DFT results

Calculations on Ca₃Ir₄Ge₁₃ in Pm-3n, no. 223 with r²SCAN yield a density ρ of 8.23 g/cm3, a decomposition energy ΔE_d (compound minus competing phases) of 35 meV per atom, an atomisation energy per atom of 4.68 eV/atom and a density of states at the Fermi level of 0.34 per eV per atom.

Calculations on Na2HfGeO5 in P21/c with r²SCAN yield a high-frequency dielectric constant ε_∞ (r2SCAN) of 3.24.

Calculations on MgNb₄C₂ in P6₃/mmc, no. 194 with r²SCAN yield a density ρ of 6.55 g/cm3, a decomposition energy ΔE_d (compound minus competing phases) of 71 meV per atom, an atomisation energy per atom of 6.53 eV/atom and a density of states at the Fermi level of 0.39 per eV per atom.

Calculations on B₂TeF₆ in P4₁, no. 76 with r²SCAN+rVV10 yield a theoretical minimum direct band gap of 1.59 eV.